Formula; Functional; Remark; Em(Zr_Mo–V_Mo) along [1-10] [eV]; Em(Zr_Mo–V_Mo) along [11-1] [eV]
Zr diffusion along the Σ3 (112)[1-10] symmetric tilt grain boundary in bcc Mo; RPBE; the same calculation in r2SCAN missed its lab check; 1.58; 1.63